Computed values

crystal	space group	theory	remark	result
orthorhombic Sr2BiInS5	Cmc21, orthorhombic	r2SCAN+rVV10	-	electron effective mass along [100] 0.20 m_e; m_e* along c 0.37 m_e; electron effective mass along [010] 0.69 m_e
monoclinic Al2Si2O5(OH)4	Cc, monoclinic	r2SCAN+rVV10	-	effective mass m_n* for electrons 26° away from [101] 0.47 m_e; electron effective mass along [010] 0.49 m_e; effective electron mass m*_e (∥ [10−1]) 0.50 m_e
monoclinic NaCeSiS4	P21/m, monoclinic	r2SCAN	-	maximum spin moment within an atomic sphere 0.99 μB
monoclinic NaDyNiWO6	P21, monoclinic	HSE06	4f levels left out	theoretical minimum direct band gap 4.40 eV; theoretical electronic band gap E_g with SOC included 4.22 eV
rhombohedral Sc3HfFe8	R3m, rhombohedral	r2SCAN	-	logarithmic volume derivative of the magnetic moment 0.90; bulk modulus (K) 135 GPa
HfSnS2	R-3m	r2SCAN	-	wavelength of the dip in R(λ) 470 nm; reflectance R(λ_dip) 26 %
tetragonal LaIrGeP	P4/nmm, tetragonal	r2SCAN	-	closest Ge–P contact distance 2.31 Å; closest Ir–Ge contact distance 2.45 Å; closest La–P contact distance 3.03 Å
orthorhombic Rb2SnP2	Ibam, orthorhombic	r2SCAN+rVV10	-	theoretical band gap 1.63 eV
monoclinic Na3HoCl6	P21/c, monoclinic	r2SCAN+rVV10	-	average electron effective mass 6.60 m_e
Bi4ZnO9	P2/c	r2SCAN	-	bulk modulus (K) 83.8 GPa
Li4ReO5	P-1	r2SCAN shifted to the HSE06 gap	-	theoretical absorption onset energy minus bandgap 0.13 eV; direct absorption edge (α = 10 μm⁻¹) 1.91 eV; absorption coefficient at 589 nm from direct transitions 12 per μm; ideal solar cell efficiency η (thickness L = 0.5 μm, direct absorption) 17.8 %
orthorhombic NbFe4B2	Cmmm, orthorhombic	r2SCAN	-	spectral reflectance R(λ) at 450 nm 52 %; spectral reflectance R(λ) at 550 nm 56 %; spectral reflectance R(λ) at 633 nm 59 %; spectral reflectance R(λ) at 650 nm 60 %
KSbO2	C2/c	r2SCAN	-	C46 -5.5 GPa
monoclinic Ag5PSe6	C2/m, monoclinic	r2SCAN	-	closest P–Se contact distance 2.54 Å; closest Ag–Se contact distance 2.61 Å
monoclinic In2ThSnTe4	P2/m, monoclinic	r2SCAN+rVV10	-	formation energy from the elements -0.66 eV atom⁻¹
cubic YIrCu4	F-43m, cubic	r2SCAN	-	free-carrier plasma energy without interband screening 3.38 eV; lowest plasmon energy 8.64 eV; plasmonic figure of merit −ε′/ε″ at 633 nm 0.05; total solar absorptance of an opaque surface 39 %; visible light transmittance of a 10 nm film 19 %; average interband contribution to Im(ε) in the 800–2500 nm range 40
Na2NiMn2O6	C2/m	r2SCAN+U	-	effective mass m_n* for electrons 13° away from [10−1] 2.4 m_e; electron effective mass along [010] 2.6 m_e; effective mass m_n* for electrons 6° away from [101] 5.0 m_e
monoclinic C14H10Br2N2	P21/c, monoclinic	r2SCAN+rVV10	-	electron density-of-states effective mass 3.7 m_e; N_C (300 K) 1.8e+20 cm⁻³; CB1–CB2 separation 0.00 eV; hole effective mass m_p* 8.3 m_e; hole DOS mass m_dh 6.8 m_e; valence band effective density of states N_v at 300 K 4.4e+20 cm⁻³
C8H8CuN2O6	P21/c	r2SCAN+rVV10	-	C46 1.9 GPa
Ti2IrPd2PtAl2	P-4m2	r2SCAN	-	free-carrier plasma energy without interband screening 3.83 eV; lowest principal unscreened plasma frequency 3.51 eV; lowest plasmon energy 16.92 eV; total solar absorptance of an opaque surface 48 %; visible light transmittance of a 10 nm film 35 %; spectral width of the hyperbolic regime 0.00 eV
Y3Mg3Zn2Ga	P-62m	r2SCAN	-	spectral reflectance R(λ) at 450 nm 58 %; spectral reflectance R(λ) at 550 nm 62 %; spectral reflectance R(λ) at 633 nm 62 %; spectral reflectance R(λ) at 650 nm 62 %
cubic YNi4In	F-43m, cubic	r2SCAN	-	density of electronic states at ε_F 0.68 per eV per atom
orthorhombic Cs2RbAlSb2	Ibam, orthorhombic	r2SCAN+rVV10	-	valence-band separation E_v1 − E_v2 0.20 eV
rhombohedral Na2MnGeF6	R3, rhombohedral	r2SCAN+U	-	hole effective mass in the ab plane 1.5 m_e; hole mass parallel to the c-axis 1.5 m_e